Simulation summary

Ba2MgAl2As4 (C2/m), neutral O interstitial, 36-atom cell, from the pure elements by PBEsol+D3(BJ) (remark: doubtful: it includes the strain energy of another functional's geometry) => formation energy -2.89 eV
Pt3SeS5, Al substituting for Pt (next to 6 S) in a sheet, 1 in 9 by DFT (PBEsol) => a-axis lattice constant 3.548 Å, b lattice parameter 18.45 Å, vertical distance between the top and bottom atoms 2.679 Å, average distance from the impurity site to the 6 nearest atoms 2.420 Å, relative change in area per atom -0.725 %
ZnHg₂MgTe₄ (#115) by r2SCAN meta-GGA => V/N 33.2 Å3/atom
Cu₄Mg₄ScCa (#2) by BEEF-vdW => ΔHf -0.07 eV/atom
W₂Cr₅V (#5) by SevenNet-l3i5 (machine-learned potential) => bulk modulus 252 GPa
InSr₂ (#157), point defect Hg_In (6-fold site), on 1 of 9 sublattice sites by HSE06 hybrid DFT (remark: doubtful: it relaxed to a cell whose proportions differ from the given one's by over 8%) => mean density of states in a window of roughly ±0.4 eV centred on EF 0.753 states/eV per atom
Bi₃In₃Te₂Se₄ (#1) by optB88-vdW (remark: doubtful: the gap is so narrow that the bands may be inverted) => effective mass of electrons 0.14 m₀
In₂CoSc₃ (#123), (110) facet, 6.7 Å thick film by r²SCAN+rVV10 => total magnetic moment per atom 0.05 Bohr magnetons per atom
SnZnBa (#36) by DFT (PBEsol) => computed bandgap energy 0.00 eV
Pd₃K₂Te₄ (#69), (001) facet, 13.5 Å thick film by r2SCAN meta-GGA => IP 3.67 eV
AgLa₂P₂O (#12), (110) facet, 8.0 Å thick film by HSE06 hybrid DFT => surface energy 1.03 J/m2
MnRuNiAl (F-43m), (110) surface, 8.2 Å film by PBEsol+DMFT => largest paramagnetic-state d-shell local moment at long times 3.793 μB, maximum short-time (τ = 0) d-shell moment 3.916 μB
L10 IrTa, point defect Nb_Ta, x_Nb = 6.25% by OFR2 => mean density of states in a window of roughly ±0.4 eV centred on EF 0.747 states/eV per atom
NbCu2, (110) film, about 10 Å thick ({100} on the underlying cubic axes), with Ru for the outermost Cu by r2SCAN meta-GGA => mean density of states in a window of roughly ±0.2 eV centred on EF 0.804 states/eV per atom
InSiTe₃ (#162) by GAM => effective mass of electrons 0.30 m₀
AgCoRuNb (#47) by PBEsol+DMFT => largest paramagnetic-state d-shell local moment at long times 0.693 μB, maximum short-time (τ = 0) d-shell moment 1.735 μB
CaLaCo4As4 (P4/mmm) by r2SCAN meta-GGA => total magnetic moment per atom 0.36 Bohr magnetons per atom
Ga₅P₂AsSb₂ (#44), (100) facet, 8.1 Å thick film by r2SCAN meta-GGA => computed min. direct gap 0.820 eV
Zn₈Pd₄La (#12), point defect Ni_Zn (14-fold site), on 1 of 16 sublattice sites by HSE06 hybrid DFT => mean density of states in a window of roughly ±0.4 eV centred on EF 0.368 states/eV per atom
MgCd2ZnTe4 (P1), In substituting for Mg, 1 in 4 by HSE06 hybrid DFT => computed largest gap near EF 1.518 eV, computed energy gap between occupied and unoccupied states 0.000 eV
NiPd₂Sb₆ (#162) by MACE-MPA-0 (machine-learned potential) => shear modulus (VRH average) 30.41 GPa, Hill Young's modulus EH 80.63 GPa, elastic stiffness coefficient c11 113.6 GPa, elastic stiffness coefficient c12 54.93 GPa, elastic stiffness coefficient c13 66.57 GPa, elastic stiffness coefficient c33 92.43 GPa
TlHClBr (#8), (010) facet, 10.0 Å thick film by HISS (remark: doubtful: it includes the strain energy of another functional's geometry) => surface energy 0.05 J/m2
AuAlS2 (P2/c), neutral S vacancy, 32-atom cell, from the pure elements by r2SCAN meta-GGA => formation energy 1.83 eV
La6Sn3O2 (I4/mmm), (101) surface, 4.8 Å film by r2SCAN meta-GGA => average nearest-neighbour interatomic distance 2.647 Å, film thickness t from the outermost nuclear positions 3.795 Å, minimum distance between any two atoms 2.326 Å
InAgPdHf (#216), point defect Si_In, on 1 of 8 sublattice sites by r2SCAN meta-GGA => mean density of states in a window of roughly ±0.4 eV centred on EF 0.341 states/eV per atom
CuNi₄Ti (#216) by HSE06 hybrid DFT => mean density of states in a window of roughly ±0.4 eV centred on EF 0.425 states/eV per atom
In₅GeSe₃S (#8) by AM05 => mean density of states in a window of roughly ±0.4 eV centred on EF 0.266 states/eV per atom
rhombohedral lanthanum aluminium oxide (#167) by HSEsol => computed largest gap near EF 5.230 eV, computed energy gap between occupied and unoccupied states 5.230 eV; vs experimental value: band gap 5.6 eV (perovskite)
delta′-dititanium nitride, (101) facet, 11.2 Å thick film by DFT (PBEsol) => computed bandgap energy 0.00 eV
Au₅PdCa₆ (#65), (010) facet, 22.6 Å thick film by r²SCAN+SOC => E_vac − EF 2.87 eV
Ni₂PdGe₂ (#6), (010) facet, 5.5 Å thick film by r2SCAN meta-GGA => computed bandgap energy 0.00 eV
CuNiSc (#63), (100) facet, 7.9 Å thick film by HSE06 hybrid DFT => mean density of states in a window of roughly ±0.2 eV centred on EF 0.430 states/eV per atom